Calculated properties

[HSE03] monoclinic V2Nb2C3 (space group C2/m), (001) face, 14.9 Å slab: work function = 3.65 eV
[HSE06 hybrid DFT] orthorhombic TaTi3Ge2Si6 (space group C222), neutral titanium vacancy defect (Vac_{Ti}) (next to 4 Ge and 6 Si), 48-atom supercell, referenced to the pure elements (remark: doubtful: it includes the strain energy of another functional's geometry): ΔEf = 3.78 eV
[HISS+SOC] orthorhombic Mg2SrO3 (space group Immm), (100) face, 8.3 Å slab (remark: doubtful: it includes the strain energy of another functional's geometry): surface formation energy = 1.58 J/m²
[HSE06 hybrid DFT] chalcopyrite CuGaS2 (space group I-42d), Sn substituting for Cu, 1 in 8: energy of substitution = 3.47 eV
[HSE06 hybrid DFT] TiW6 (space group R-3m), neutral W vacancy (next to 3 Ti and 11 W), 28-atom cell: electronic density of states near the Fermi level (within about 0.4 eV) = 0.491 states/eV per atom
[r²SCAN+rVV10] TaTe2Br2 (space group C2/m), I substituting for Te (4-fold site), 1 in 16: calculated energy separation between the highest filled and lowest empty states = 0.000 eV
[DFT (PBEsol)] rhombohedral In3Ca4 (space group R-3): electronic density of states near the Fermi level (within about 0.4 eV) = 0.542 states/eV per atom
[HSE06 hybrid DFT] AgBiOSe (space group P4/nmm), (101) surface, 7.3 Å film: EA = 4.21 eV